According to HSE06, InAs has a direction-independent on-site spring constant k of indium of 8.4 eV/Å².